First-principles data

PBE gives SnSi2CGe2 (Imm2) a volume per atom of 19.9 Å³/atom.
SevenNet-0 (machine-learned potential) gives tetragonal Sb<sub>2</sub>POI (P4/nmm, No. 129) a lowest q = 0 optical phonon frequency ν<sub>opt</sub> (minus sign if imaginary) of -131.7 1/cm.
Tersoff (force field) gives Ge3Si7 (R3m) a B<sub>0</sub> of 91 GPa.
PBEsol gives Au7Cu (C2/m) (+2% biaxial strain in the (100) plane) an a-axis length of 9.757 Å, a unit cell dimension b of 5.868 Å, a unit-cell edge length c of 5.065 Å, a ρ of 17.69 g/cm3, a mean nearest-neighbour (NN) spacing of 2.792 Å and a shortest Au nearest-neighbour distance of 2.739 Å.